DFT results

At the LAK on r2SCAN geometries level, an O atom (bonded to 1 In and 3 Zn; 3.33 Å from the defect) at two interstitial H from a split H2 (charge 0; as one H on metal and a hydroxyl; the metals nearest to either H are Zn at 1.6 Å, Zn at 2.4 Å, Zn at 2.5 Å, In at 2.6 Å and In at 2.7 Å) in amorphous In-Zn-O with In:Zn = 1:5 (remark: such values missed their lab check; a learned potential made the glass; includes a lasting rearrangement of the glass) shows a C_Q (e²qQ/h) of ¹⁷O of -1.94 MHz.
At the r2SCAN molecular dynamics level, a primary In recoil in cubic InP (indium(III) phosphide) (space group F-43m) (15.7 eV transferred to an atom coordinated to 4 P, single event, 144 atoms per cell, 0 K, initial momentum along [0.27 -0.77 1], 48° off the direction to a bonded atom, In lying 4.0 Å downrange at a lateral offset of 1.0 Å) shows a final number of indium vacancies (V_In) of 1, a final number of phosphorus vacancies (V_P) of 0.00, a total number of atoms left in interstitial, off-lattice or antisite positions of 1, a N_repl (same-species replacements) of 0.00 and a final displacement of the primary knock-on atom of 5.0 Å.
At the r2SCAN with semicore states level, an O atom (bonded to 2 In and 1 Ga at 1.85 to 2.11 Å) in amorphous In-Ga-O with In:Ga = 2:1 (defect-free quenched configuration #6) (remark: such values missed their lab check; a learned potential made the glass) shows a C_Q (e²qQ/h) of ¹⁷O of 5.33 MHz.
At the r²SCAN level, a Zn atom (bonded to 4 O and 1 H; to 5 O without the defect; 2.17 Å from the defect) at interstitial H (charge -1; as H on metal; nearest metals Zn at 1.9 Å, In at 1.9 Å, Zn at 2.1 Å, Zn at 2.2 Å and In at 3.4 Å) in amorphous In-Ga-Zn oxide (In:Ga:Zn = 2:1:3) (remark: not checked against measurements; a learned potential made the glass; usually not the lowest form at this charge; includes a lasting rearrangement of the glass; without the cell's charged background, about 0.2 eV higher per unit of positive charge; with the core hole its sign may differ) shows an initial-state zinc 1s core-electron binding energy minus its mean value in the film without defects of -0.14 eV and an initial-state Zn 1s core-level shift (CLS) from the same atom's binding energy in the pristine structure of 0.10 eV.
At the r²SCAN level, Ge-site-doped SiGe (F-43m) with 3.7×10²⁰ Zn atoms per cm³ (1.56% of that sublattice) (ordered alloy host, periodically repeated neutral impurities of -43m point symmetry, r2SCAN lattice of the dopant-free host) (remark: not checked against measurements) shows an average distance from Zn to its nearest neighbors of 2.354 Å, a Zn offset from the regular lattice position of 0.00 Å and an average first-nearest-neighbor (1NN) distance at the host site prior to substitution of 2.402 Å.
According to DD-r2SCAN, C_O in HfZrO4 (HZO) (space group Pc) (on the O sublattice with 2 Hf and 2 Zr neighbours, average bond length 2.19 Å, total magnetization 0 μB for q = +4 and 1 μB for q = +3, in a metastable structure at q = +4) (remark: it has rearranged away from the named sites; from an extrapolated curve; such barriers missed their lab check, and real ones can be far lower) has a classical electron capture barrier at charge +4 from the configuration coordinate diagram of 1.00 eV.
At the HSE06 ΔSCF on r2SCAN+rVV10 geometries level, a surface Si atom (bonded to 3 Si, and to Sb of the adsorbate; level with the adsorbate-free surface's top heavy atom) beside the adsorbed product of the step Si-H* + SbCl3 → Si-SbCl2* + HCl on H/Si(100)-(2×1) (1 ML, one H per dimer atom) (coverage = 0.85/nm2) (remark: its lab check passed, but had no case like this; the product may have lower forms; less sure, as electrons probably drifted into a level that the hole pulls down) shows a Si 2p3/2 core-level binding energy (CLBE, from the surface's pre-adsorption vacuum level, aligned to one measured peak) of 104.18 eV and a Si 2p3/2 BE shift from the substrate signal of 0.27 eV.
At the HSE06 ΔSCF level, an O atom (bonded to 2 In at 2.15 to 2.17 Å and 2 Hf at 2.22 to 2.33 Å; 4.5 Å from the defect's centre; 0.8 Å into the amorphous In3GaZn2O8 from the interface) at an O vacancy (charge +2; 0.1 Å into the amorphous HfO2 from the interface) in a stack of amorphous In3GaZn2O8 capped with amorphous HfO2 (remark: atoms' shifts narrowly missed their lab check; one small model of the interface; includes a wider rearrangement of the stack; atoms move off their sites) shows an O 1s CLS vs. the same atom with the defect absent of 0.25 eV.
At the PBEsol on r2SCAN geometries level, vacancy-assisted Mn migration in hexagonal NbN (niobium mononitride) (space group P-6m2) (substitutional on the N site, paired with V_N) (remark: not checked against measurements; an upper bound; a lower path may be missing; activation energies built on it missed their lab check) shows an in-plane migration barrier, (001) plane of 3.19 eV, an upper bound on the migration barrier for three-dimensional diffusion of 4.97 eV and an energy of the highest solute–vacancy exchange transition state above the lowest-energy solute–vacancy pair of 2.44 eV.
According to HSE, W_Hf in o-hafnia (space group Pca2_1) (spin magnetic moments of 2 and 1 μB in charge states -2 and -3, respectively) (remark: one charge is never the lowest (negative U); such values missed their lab check) has a luminescence band width at 0 K for capture of a hole by the defect with charge -3 of 0.42 eV.
At the optB88-vdW//rev-vdW-DF2 level, AlH(CH3) on NiAl(110), Al/Ni-terminated, precovered with EtCp at 3.0 nm⁻² (cell cross-section 1.64 nm^2) (remark: the same calculation in rev-vdW-DF2 missed its lab check on clean surfaces; an adsorbed state may be short-lived) shows a formation energy referenced to solid aluminum and CH4 gas of 0.06 eV.
At the rev-vdW-DF2 level, the reaction TiCpCl3(g) + 17/3 SiH2Cl2(g) → TiSi2(s) + 5/3 CH3CCH(g) + 11/3 SiCl2(g) + 4/3 H2(g) + 7 HCl(g) (remark: this method missed its lab check, putting depositions too far uphill) shows an electronic energy change of the reaction, ΔE of 13.12 eV, a reaction free energy ΔG(T = 200 °C, pi = 1 bar for each gas) of 7.99 eV, a reaction free energy ΔG(T = 300 °C, pi = 1 bar for each gas) of 7.00 eV and a reaction free energy ΔG(T = 400 °C, pi = 1 bar for each gas) of 6.01 eV.
According to PBEsol on r2SCAN geometries, rhenium impurity atoms dissolved in orthorhombic Mo2C (dimolybdenum carbide) (space group Pbcn) (chemical-potential range limited by precipitation of the pure elements or by vacancies forming spontaneously, without other compounds as competing phases) (remark: the same calculation in r2SCAN missed its lab check) has an equilibrium activation energy Q for diffusion via Mo vacancies in the Mo-rich limit, measured from its lowest-energy site of 5.60 eV and an equilibrium activation energy for diffusion by the Mo vacancy mechanism, relative to its most stable site (C-rich limit) of 5.30 eV.
According to HSE, N-on-O substitutional defect near the amorphous Al2O3/amorphous In3GaZn2O8 heterointerface (z = 0.2 Å into a-Al2O3 (z = 0 at interface 1), bonding neighbors: 3 Al) (remark: one site in one model; a metastable level; this method missed its lab check) has an E(0/-1) − EV, with EV of amorphous Al2O3 of 1.23 eV and an EC − Et (0/-1, a-Al2O3) of 4.21 eV.
At the DD-PBE0 on r2SCAN geometries level, an added Mo atom in a-MgSiO3 (charge q = +1, average of all cells) (remark: not checked against measurements; a learned potential made the glass; an electronic state is unsure) shows a migration barrier over 10 Å from the lowest-energy site of 2.91 eV.
According to r2SCAN+rVV10, a zero-bias junction of w-Zn0.67Mg0.33O(0001) with Ir-terminated IrAl(001) on both sides (thickness 8 cation planes, zigzag-chain ordered alloy (minority cation), CsCl-type IrAl electrodes strained to the film's lattice, abrupt monodomain model, planes counted from the electrode P points away from) (remark: not checked against measurements; the electrode is strained by up to 6.2%) has a N(EF) in cation plane 7 of 0.018 per eV per cation and a N(EF) in cation plane 8 of 0.079 per eV per cation.